Computed values

O-vacancy-assisted migration of O-site F in monoclinic hafnium(IV) oxide (q=+1) was studied in RPA+ on HSE06's orbitals (remark: this method missed its lab check), where its Em in the (1 0 0) plane equals 3.09 eV.
Within HSE06, migration of the F interstitial in rutile titanium(IV) oxide (q=-1) (remark: In r2SCAN a form with the displaced host atom further from the guest, or the host further rearranged, lies up to 0.2 eV below the lowest compact form) is found to have a barrier to migration in the [0 0 1] direction of 0.30 eV.
Zn migration by the interstitial mechanism in GeO2 (P3121) (α-quartz, charge +2) was studied in r2SCAN, where its barrier to migration in the [0 0 1] direction equals 0.20 eV and its migration barrier ΔEm in all three dimensions (upper limit) equals 1.42 eV.
Migration of the Sn interstitial in zinc telluride (q=+2) was studied in r2SCAN, where its energy barrier for three-dimensional migration equals 0.99 eV.